DFT results

Formula & Case & Method & Remark & Result \\
\hline
gaseous MoH2Cl⁺ & quintet, rearranged, cation of: chlorodihydridomolybdenum & ωB97X-D3(BJ) & - & ω$_{harm}$ (mode 1 of 6, numbered by increasing wavenumber) 138 cm⁻¹; ω$_{harm}$ (mode 2 of 6, numbered by increasing wavenumber) 201 cm⁻¹; ω$_{harm}$ (mode 3 of 6, numbered by increasing wavenumber) 462 cm⁻¹; ω$_{harm}$ (mode 4 of 6, numbered by increasing wavenumber) 783 cm⁻¹; ω$_{harm}$ (mode 5 of 6, numbered by increasing wavenumber) 1157 cm⁻¹; ω$_{harm}$ (mode 6 of 6, numbered by increasing wavenumber) 3889 cm⁻¹ \\
hydroxylated m-HfO$_2$(-111) with 2.3 terminal and 2.3 bridging OH groups per nm² & band of the symmetric W-F stretch of F bonded to W (mixed with the bend of OH bonded to two Hf; one mode per cell) at the reacting site after the step O-H* + WF6 → O-WF5* + HF, 1.3 nm² surface cell & r2SCAN+rVV10 & such values missed their lab check in r2SCAN+rVV10; the product may have lower forms & harmonic frequency ω 710 cm⁻¹; harmonic wavenumber ν̃ of the deuterated analogue (D instead of H) 712 cm⁻¹ \\